Computed values

formula; case; method; remark; result
a free-standing (111) film of 5 cation layers cut from polar orthorhombic (Pca21) ZrO2; polar axis c, with 1 × (NH2⁻ added on the positive face and H⁺ added on the negative face) per 46 Å² cell; r2SCAN+rVV10; not checked against measurements; "surface energy (mean of both faces, relative to the crystal and free NH3 at 0 K) 1.25 J/m2; energy relative to the bulk monoclinic (P21/c) phase and free NH3 at 0 K 391.3 meV per cation; energy of the crystal that it was cut from relative to the bulk monoclinic (P21/c) phase 34.8 meV per cation; energy change from the bare film (per pair of charges put on the faces, taking up NH3, negative if favorable) -1.945 eV"
a free-standing (010) film of 6 cation layers cut from antipolar orthorhombic (Pbca) Hf0.5Zr0.5O2; indexed on a 10.0 × 5.2 × 5.1 Å cell, Hf and Zr in alternate planes, at +1.5% biaxial strain, bare; r2SCAN+rVV10; not checked against measurements; "surface energy (mean of both faces, relative to the equally strained crystal) 1.94 J/m2; energy relative to the bulk monoclinic (P21/c) phase without strain 567.7 meV per cation; energy of the equally strained crystal that it was cut from relative to the bulk monoclinic (P21/c) phase without strain 41.1 meV per cation; magnitude of the difference between its faces' vacuum levels 0.04 eV"
a free-standing (010) film of 6 cation layers cut from polar orthorhombic (Pca21) HfO2; polar axis c, at -3% biaxial strain, bare; one-shot HSE06 on r2SCAN+rVV10 orbitals and geometries; not checked against measurements; "surface energy (mean of both faces, relative to the equally strained crystal) 1.90 J/m2; energy relative to the bulk monoclinic (P21/c) phase without strain 651.0 meV per cation; energy of the equally strained crystal that it was cut from relative to the bulk monoclinic (P21/c) phase without strain 162.5 meV per cation"